Computed values

crystal  space group  method  result
Zr2PtPdAl2  P-6m2  PET-OMAD-S (machine-learned potential)  shear modulus (Hill average) 47.61 GPa; Young's modulus (Hill average) 127.8 GPa; elastic constant C11 241.3 GPa; elastic constant C12 114.6 GPa; elastic constant C13 102.5 GPa; elastic constant C33 145.0 GPa
HgZn₂Se₃  Imm2  DFT (r2SCAN)  mean electron effective mass 0.08 electron masses